compound  space group  system  theory  result
LaLiGe2  Pnma  substitutional Si on the Ge site (4-fold site), 1/16 substitution  r²SCAN  density of states N(E) averaged over approximately E_F ± 0.4 eV 0.255 states/eV per atom
In3NiPd (11-20)  P-3m1  6.7-Å-thick slab  GGA-PBEsol  WF 4.43 eV
TiHf2GeO8  P2/m  substitutional La on the Hf site, 1/4 substitution  HLE17  total spin magnetic moment of the cell 1 μB; maximum local spin moment 0.795 μB
Cu4MgCa2Si3  C222  -  GGA-PBEsol  density of states N(E) averaged over approximately E_F ± 0.4 eV 0.407 states/eV per atom